{"compound": "NaAgGa2O4", "space_group": "P-3m1", "method": "DFT-HSE06", "formation energy from the elements [eV per atom]": -1.6}
{"compound": "Zr8Si2C7", "space_group": "R-3m", "method": "DFT-r2SCAN", "formation energy from the elements [eV per atom]": -0.8}
{"compound": "Sr4Ti3GeO12", "space_group": "P4/mnc", "method": "DFT-r2SCAN", "formation energy from the elements [eV per atom]": -3.2}
{"compound": "Hf2VMoSi2", "space_group": "P-4m2", "method": "DFT-r2SCAN", "formation energy from the elements [eV per atom]": -0.7}
{"compound": "IrBe4Al", "space_group": "F-43m", "method": "DFT-r2SCAN", "formation energy from the elements [eV per atom]": -0.6}
{"compound": "KPd2InGe", "space_group": "P4/nmm", "method": "r²SCAN+rVV10", "formation energy from the elements [eV per atom]": -0.4}
{"compound": "MgBAsO5", "space_group": "P21/c", "method": "DFT-r2SCAN", "formation energy from the elements [eV per atom]": -2.1}
{"compound": "VMo2Si6", "space_group": "C222", "method": "OFR2", "formation energy from the elements [eV per atom]": -0.4}
{"compound": "RhAuAl2", "space_group": "Cmme", "method": "DFT-r2SCAN", "formation energy from the elements [eV per atom]": -0.8}
{"compound": "Ir5Si3", "space_group": "Pbam", "method": "MS2", "formation energy from the elements [eV per atom]": -0.4}
{"compound": "SrTh2N3F", "space_group": "R-3m", "method": "r²SCAN+rVV10", "formation energy from the elements [eV per atom]": -2.3}
{"compound": "Sc7HfV7O28(CO4)", "space_group": "Fmm2", "method": "DFT-HSE06", "formation energy from the elements [eV per atom]": -2.9}
{"compound": "Ni2Sn", "space_group": "I4/mmm", "method": "DFT-r2SCAN", "formation energy from the elements [eV per atom]": -0.1}
{"compound": "Hf2SiN4", "space_group": "Fd-3m", "method": "DFT-PBEsol", "formation energy from the elements [eV per atom]": -1.3}
{"compound": "La4In2O4Te3", "space_group": "I4/mmm", "method": "DFT-r2SCAN", "formation energy from the elements [eV per atom]": -2.6}
{"compound": "WTe2", "space_group": "C2/m", "method": "r²SCAN+rVV10", "formation energy from the elements [eV per atom]": -0.1, "observed": "WTe2 (Pmn21): formation enthalpy -0.131 eV/atom (single crystal, 298.15 K, fluorine combustion calorimetry)"}